DFT results

When AlCu (body-centered orthorhombic) is measured, the density is 5.13 g/cm³. r2SCAN gives AlCu in Cm, No. 8 an a-axis length of 9.349 Å, a unit-cell parameter b of 2.775 Å, a c-axis length of 6.291 Å, a density of 5.727 g/cc, a mean nearest-neighbour distance of 2.538 Å and a conventional unit cell angle β of 105.2 °. PBEsol gives CdSn4Te5 in I4/mmm, No. 139 an atomic volume of 30 Å³/atom. PBEsol+DMFT predicts that SrCaRu2Si2 in P4mm, No. 99 has a largest local d moment surviving at long times in the paramagnet of 0.029 μ_B, a max. instantaneous d moment of 1.374 μ_B and a mass enhancement m*/m of 1.056. Stillinger-Weber (force field) gives Zn7SeS5Te in Cm, No. 8 a vt (polycrystal) of 2.680 km/s and a Debye temperature derived from elastic moduli of 320.9 K.